When In2Co4ZrHfSc2 (space group Amm2, no. 38) is calculated with PBEsol, the average DOS within approximately ±0.4 eV of the Fermi level is 0.990 states/eV per atom.

When a neutral Al vacancy (next to 2 Ga and 1 Ge) in Sr2GaAl2Ge (space group Pmm2) (24-atom cell) is calculated with PBEsol, the average DOS within approximately ±0.4 eV of the Fermi level is 0.491 states/eV per atom.

We ran r2SCAN+rVV10 on Al9Nb2Ti (space group C2/m, no. 12) and found that its average DOS within approximately ±0.4 eV of the Fermi level is 0.262 states/eV per atom.

When Ta incorporated on the Mo sublattice in ReO3-type MoO3 (space group Pm-3m, no. 221) (substitution level 1/8) is calculated with PBE+rVV10L (remark: doubtful), the average DOS within approximately ±0.4 eV of the Fermi level is 0.227 states/eV per atom.

We ran PBE on PtPd3Ge2Si2 (space group Pm, no. 6) and found that its average DOS within approximately ±0.4 eV of the Fermi level is 0.259 states/eV per atom.

When B incorporated on the C sublattice (site 3 of 3) in ZrHf3C3N (space group R3m, no. 160) (substitution level 1/12) is calculated with PBEsol, the average DOS within approximately ±0.4 eV of the Fermi level is 0.166 states/eV per atom.

When Sc incorporated on the Zr sublattice in FeV3Zr2 (space group R-3m, no. 166) (25% Sc substitution) is calculated with PBE, the average DOS within approximately ±0.4 eV of the Fermi level is 1.068 states/eV per atom.

When MoTiSe2Te2 (space group P-6m2, no. 187) is calculated with rev-vdW-DF2, the average DOS within approximately ±0.4 eV of the Fermi level is 0.493 states/eV per atom.